First-principles data

Task: estimate the r2SCAN, from the Fermi surface result for Y2AsS (space group R-3m).
Answer: mean plasma frequency 4.99 eV

Q: What does r2SCAN, from the Fermi surface give for HoFeCo (space group Imma)?
A: The mean plasma frequency is 3.54 eV.

Task: estimate the r2SCAN, from the Fermi surface result for Cu2Pt3Nd (space group P6/mmm, No. 191).
Answer: mean plasma frequency 4.46 eV

Q: What does r2SCAN, from the Fermi surface give for Ni2TmGe2 (space group I4/mmm, No. 139)?
A: The mean plasma frequency is 5.03 eV.

Q: What does r2SCAN, from the Fermi surface give for Ni7Mn (space group P4/mmm, No. 123)?
A: The mean plasma frequency is 5.70 eV.

Q: What does r2SCAN, from the Fermi surface give for ZnIrHf (space group Pnma, No. 62)?
A: The mean plasma frequency is 3.72 eV.

Q: What does r2SCAN, from the Fermi surface give for Al4YCa (space group F-43m, No. 216)?
A: The mean plasma frequency is 4.34 eV.